## amorphous Al2O3 with 7.2 OH per nm², reaction [C4H4N]* + MoO2Cl2 → Cl* + [C4H4N]MoO2Cl at a full inhibitor layer of pyrrole (bound by pyrrole + OH* → C4H4N* + H2O; 2.7 per nm²), less one molecule per cell,, 1.11 nm² cell, gas at 10 Pa
transition-state theory on optB88-vdW//r2SCAN+rVV10 results
remark: not checked against measurements; from a constrained structure, not a true saddle; one patch of a glass that a learned potential made; the slab has a lower form; with estimated vibrations
base-10 logarithm of the unimolecular rate constant from the adsorbed state in s⁻¹ at 400 °C: 3.7